Calculated properties

lonsdaleite Ge, under uniaxial strain of -0.75% in the [11-20] direction by PET-OMAD-S (machine-learned potential) → lowest optical phonon frequency at Γ (imaginary shown as negative) 59.58 1/cm
CrGa4 (Immm), at the lattice parameters of MoGa4 by PBE → ⟨d_NN⟩ 2.488 angstrom, average Cr-site bond length (12 nearest neighbors) 2.856 angstrom
HfCoNiSi2 (I-4m2), (100) biaxial strain, ε = +1.5% by LDA → net spin moment 0.0 μB/atom
LaScO3 (P3m1) by PBEsol → hole conductivity effective mass (directional harmonic mean) 2.002 mₑ
ordered In0.5Al0.5N (Cm) by r2SCAN → unit-cell parameter a 12.19 angstrom, unit-cell edge length b 3.306 angstrom, lattice parameter c 7.920 angstrom, mass density 5.490 g/cm³, ⟨d_NN⟩ 1.954 angstrom, ∠(a, c) of the conventional cell 105.1 °
AuSi4 (Ccce) by PBEsol → density of states at the Fermi level 0.404 states/eV per atom
PbZnSeTe (R3m) by PET-MAD-S 1.6 (machine-learned potential) → formation energy from the elements -0.5 eV atom⁻¹
WMo3Se2Te6 (Pm), (001) biaxial strain, ε = +0.5% by HSE06@PBE → computed E_gap 1.1 eV
ordered Sn0.5Ge0.5O2 (Cmmm), (001) biaxial strain, ε = -1% by rigid-ion Morse (force field) → E_strained − E_unstrained 3.242 meV per atom, mean in-plane stress (negative in compression) -4.949 GPa
ordered Mg0.5Zn0.5O (Pm) by PBE → hole conductivity effective mass (directional harmonic mean) 0.930 mₑ
kieserite-type H2CoSeO5, (001) biaxial strain, ε = -1% by PET-OMat-S (machine-learned potential) → atomic volume 11 Å³ per atom
ordered ZnS0.6Se0.4 (I-4m2) by r2SCAN → Hill shear modulus 33.24 GPa, aggregate Young's modulus Y (VRH) 86.56 GPa, second-order elastic constant C11 126.6 GPa, second-order elastic constant C12 33.45 GPa, second-order elastic constant C13 59.29 GPa